Calculated properties

According to DFT-PBE, GaInPSb (space group Pmm2, no. 25) (biaxially strained by +2.4% in the (100) plane) has a strain energy per atom of 10.72 meV/atom and a mean biaxial stress (tension positive) of 2.449 GPa.
According to PET-OMat-S (machine-learned potential), Ga₂In₂PSb₃ (space group Amm2, no. 38) (biaxially strained by +1.6% in the (001) plane) has a strain energy per atom of 3.080 meV/atom and a mean biaxial stress (tension positive) of 0.995 GPa.
At the DFT-PBEsol level, CdMgTe₂ (space group P4̄m2, no. 115) (under uniaxial strain of -2.4% in the [001] direction, other dimensions fixed) shows a strain energy per atom of 3.090 meV/atom and a σ_uniaxial (tensile > 0) of -1.195 GPa.
According to GFN1-xTB (tight binding), Ga5AlAs6 (space group R3) (+1.2% biaxial strain in the (0001) plane) has a strain energy per atom of 2.557 meV/atom and a mean biaxial stress (tension positive) of 1.406 GPa.
At the MACE-MPA-0 (machine-learned potential) level, Fe₂Li₂PAs (space group P4mm, no. 99) (biaxially strained by +3% in the (110) plane) shows a strain energy per atom of 10.25 meV/atom and a mean biaxial stress (tension positive) of 3.605 GPa.
At the DFT (LDA) level, ScCsRb₂F₆ (space group I4/m, no. 87) (biaxially strained by +1.2% in the (110) plane) shows a strain energy per atom of 1.286 meV/atom and a mean biaxial stress (tension positive) of 0.940 GPa.
According to PET-OMat-S (machine-learned potential), GaIn₃PAs₃ (space group Pmm2, no. 25) (uniaxial strain ∥ [100]: -1.5%) has a strain energy per atom of 1.467 meV/atom and a σ_uniaxial (tensile > 0) of -1.164 GPa.
According to GFN1-xTB (tight binding), W2SSe3 (space group P3m1) (-1% uniaxial strain along [1-100]) has a strain energy per atom of 1.027 meV/atom and a σ_uniaxial (tensile > 0) of -1.850 GPa.
At the Tersoff (force field) level, ZnO (uniaxial strain ∥ [0001]: +0.5%) shows a strain energy per atom of 0.136 meV/atom and a σ_uniaxial (tensile > 0) of 0.742 GPa.
According to rigid-ion Morse (force field), SnGeSi₂O₈ (space group Pmmm, no. 47) (uniaxial strain ∥ [010]: +0.5%) has a strain energy per atom of 0.243 meV/atom and a σ_uniaxial (tensile > 0) of 1.625 GPa.
At the DFT-r2SCAN level, Al₂AsSb (space group P4̄m2, no. 115) (biaxially strained by -2% in the (001) plane) shows a strain energy per atom of 6.951 meV/atom and a mean biaxial stress (tension positive) of -2.179 GPa.
At the EAM (force field) level, Ta6Mo (space group C2/m) (+3% uniaxial strain along [010]) shows a strain energy per atom of 7.216 meV/atom and a σ_uniaxial (tensile > 0) of 4.421 GPa.
According to Stillinger-Weber (force field), Zn₂HgCdTe₄ (space group Cm, no. 8) (uniaxial strain ∥ [010]: +2%) has a strain energy per atom of 2.197 meV/atom and a σ_uniaxial (tensile > 0) of 1.144 GPa.
At the PET-OMat-S (machine-learned potential) level, Sn₂Ag₃Co₃ (space group Pmm2, no. 25) (biaxially strained by -2% in the (100) plane) shows a strain energy per atom of 3.778 meV/atom and a mean biaxial stress (tension positive) of -2.039 GPa.
According to GFN1-xTB (tight binding), NiCo₄Si₁₀ (space group I4/m, no. 87) (-2.25% biaxial strain parallel to (001), zero out-of-plane strain) has a strain energy per atom of 15.32 meV/atom and a mean biaxial stress (tension positive) of -8.572 GPa.
According to PET-MAD-S 1.6 (machine-learned potential), a two-dimensional crystal of GeSb₂Se₂Te₂ (+2.25% uniaxial strain along the shortest lattice vector, other dimensions fixed) has a strain energy per atom of 2.337 meV/atom and a uniaxial stress (tension positive) of 1.543 N/m.
At the DFT-PBE level, zincblende SiGe (biaxially strained by +0.5% in the (001) plane) shows a strain energy per atom of 0.487 meV/atom and a mean biaxial stress (tension positive) of 0.704 GPa.
According to DFT-PBE, TiHfO₄ (space group Pmn2₁, no. 31) (+2.25% biaxial strain parallel to (001), zero out-of-plane strain) has a strain energy per atom of 15.25 meV/atom and a mean biaxial stress (tension positive) of 5.409 GPa.
At the DFT-PBEsol level, Ga₂InB₂P₅ (space group I4̄m2, no. 119) (biaxially strained by -1% in the (001) plane) shows a strain energy per atom of 2.173 meV/atom and a mean biaxial stress (tension positive) of -1.905 GPa.
According to DFT-r2SCAN, CsSnBrI2 perovskite (space group P4/mmm) (-1.5% biaxial strain in the (001) plane) (remark: doubtful) has a strain energy per atom of 3.317 meV/atom.
At the DFT-PBEsol level, PtIr₃Cu₆ (space group P6̄m2, no. 187) (biaxially strained by -1.2% in the (0001) plane) (remark: doubtful) shows a strain energy per atom of 5.811 meV/atom.
According to DFT-PBE, 10H-ZnS (uniaxial strain ∥ [0001]: +4.5%) has a strain energy per atom of 14.09 meV/atom and a σ_uniaxial (tensile > 0) of 4.974 GPa.
According to DFT-PBEsol, Ga₅InAs₆ (space group P3m1, no. 156) (under uniaxial strain of -3% in the [0001] direction, other dimensions fixed) has a strain energy per atom of 9.401 meV/atom and a σ_uniaxial (tensile > 0) of -4.521 GPa.
At the GFN1-xTB (tight binding) level, Ti₄CN₃ (space group Pm3̄m, no. 221) (under uniaxial strain of +1% in the [110] direction, other dimensions fixed) shows a strain energy per atom of 1.554 meV/atom and a σ_uniaxial (tensile > 0) of 3.857 GPa.
According to rigid-ion Morse (force field), TiZrO₄ (space group Pmn2₁, no. 31) (+2.25% shear, axes [100] and [010]) has a strain energy per atom of 0.706 meV/atom and a stress in shear of 0.522 GPa.
At the rigid-ion Morse (force field) level, Ba3ZrTi2O9 (space group P4mm) (+0.5% uniaxial strain along [001]) (remark: doubtful) shows a strain energy per atom of 0.217 meV/atom and a σ_uniaxial (tensile > 0) of 1.034 GPa.
According to PET-OMat-S (machine-learned potential), Na4FeO3 (space group Cc) (-1% uniaxial strain along [001]) has a strain energy per atom of 0.291 meV/atom and a σ_uniaxial (tensile > 0) of -0.607 GPa.
According to DFT-PBEsol, Nb₃TaAsP₃ (space group Pmm2, no. 25) (uniaxial strain ∥ [100]: -1.5%) has a strain energy per atom of 3.020 meV/atom and a σ_uniaxial (tensile > 0) of -3.832 GPa.
According to SevenNet-l3i5+D3(BJ) (machine-learned potential), TiZr₂HfO₈ (space group I4̄2m, no. 121) (uniaxial strain ∥ [100]: -3%) has a strain energy per atom of 8.497 meV/atom and a σ_uniaxial (tensile > 0) of -7.957 GPa.
At the vdW-DF-C09 level, CsO (space group Immm, no. 71) (biaxially strained by -1% in the (100) plane) shows a strain energy per atom of 0.930 meV/atom and a mean biaxial stress (tension positive) of -0.661 GPa.
At the PET-MAD-S 1.6 (machine-learned potential) level, Nb₃HfN₄ (space group Pmm2, no. 25) (biaxially strained by -0.75% in the (010) plane) shows a strain energy per atom of 2.208 meV/atom and a mean biaxial stress (tension positive) of -4.468 GPa.
At the PET-OMAD-S (machine-learned potential) level, NbO₂ (space group C2/m, no. 12) (uniaxial strain ∥ [001]: -1.5%) shows a strain energy per atom of 1.376 meV/atom and a σ_uniaxial (tensile > 0) of -2.213 GPa.